Task: estimate the PBEsol result for the (0001) surface of Au6Zn8Ga (space group R-3) (film thickness 10.7 Å).
Answer: mean density of states in a window of roughly ±0.2 eV centred on E_F 0.358 states/eV per atom

Q: What does LDA give for a sheet of NiSe2 (space group P-3m1) (2 layers)?
A: The work function φ is 5.02 eV.

Q: What does vdW-DF give for gallium incorporated on the tin sublattice (Ga_Sn) in Fe2MnSnN (space group P4/mmm) (dopant: Ga, 12.5%)?
A: The total magnetization of the cell is 32.34 Bohr magnetons and the largest local magnetic moment (spin contribution) is 1.990 Bohr magnetons.

Q: What does PBEsol give for a neutral selenium vacancy (V_Se) (4-fold site) in KCu3Se2 (space group C2/m) (36-atom simulation cell, with respect to the elemental phases)?
A: The formation energy is 2.09 eV.

Q: What does PBEsol give for lead incorporated on the aluminum sublattice (Pb_Al) in TiAuAl (space group F-43m) (substitution level 1/8)?
A: The substitution energy is 1.43 eV.

Task: estimate the PBEsol result for the (0001) surface of Mg4In3 (space group P63/m) (7.9 Å film).
Answer: calculated energy gap 0.00 eV

Q: What does PBEsol give for the (101) surface of Ag5Cu2 (space group I4/mmm) (film thickness 11.3 Å)?
A: The surface energy is 1.28 J m⁻².

Q: What does HSE06 give for In substituting for Pb in PbCdSn2Se4 (space group P-1) (1 in 4)?
A: The substitution energy is 0.47 eV.

Task: estimate the PBEsol result for a neutral calcium self-interstitial (Ca_i) in Ca3LaAu4 (space group Im-3m) (supercell size: 32 atoms).
Answer: mean density of states in a window of roughly ±0.4 eV centred on E_F 0.647 states/eV per atom

Q: What does r2SCAN give for bismuth at a substitutional site (Bi_Cu) in Cu (substitution level 1/27) (remark: doubtful)?
A: The mean density of states in a window of roughly ±0.4 eV centred on E_F is 0.313 states/eV per atom.

Task: estimate the PBEsol result for neutral tungsten on the iridium site (W_Ir) (site 3 of 4) in W2Ir9Pt (space group P4/mmm) (supercell size: 48 atoms).
Answer: mean density of states in a window of roughly ±0.4 eV centred on E_F 0.693 states/eV per atom

Task: estimate the HSE06 result for the (10-10) surface of Ti3Co2Ga3 (space group P-62m) (film thickness 11.4 Å).
Answer: work function φ 4.09 eV